Computed values

| Crystal | Case | Theory | Remark | Core-level Ru 3d5/2 binding energy (from the Fermi level, calibrated to one measured line) [eV] | Core-level Ru 3d5/2 binding-energy shift (relative to the substrate's own line) [eV] | Initial-state part of the Ru 3d5/2 shift (relative to the substrate's own line) [eV] | Final-state (screening) part of the Ru 3d5/2 shift (relative to the substrate's own line) [eV] |
|---|---|---|---|---|---|---|---|
| bare Ru(0001) | surface Ru atom (bonded to 9 Ru, and to O and Ru of the adsorbate; 0.1 Å above the adsorbate-free surface's top heavy atom; one of 2 alike) beside reacted RuO4 (split into O2Ru (on Ru) and 2 × O (on Ru)), coverage 0.99 per nm² | r2SCAN ΔSCF on r2SCAN+rVV10 geometries | its lab check passed, but had no case like this; other products may be lower | 280.10 | 0.11 | 0.12 | -0.01 |